Calculations on BiGa3GeTe7 in P3m1 with rVV10 yield a formation energy per atom of -0.14 eV atom⁻¹.
Calculations on CuEu5Pb3 in P63/mcm with PBE+U yield a formation energy per atom of -0.40 eV atom⁻¹.
With PBE+U, we obtain for EuGa2Mn6Sn4 in P6/mmm a formation energy per atom of -0.07 eV atom⁻¹.
Calculations on ordered Sn0.25Si0.75O2 in P1 with r2SCAN meta-GGA yield a formation energy per atom of -2.56 eV atom⁻¹.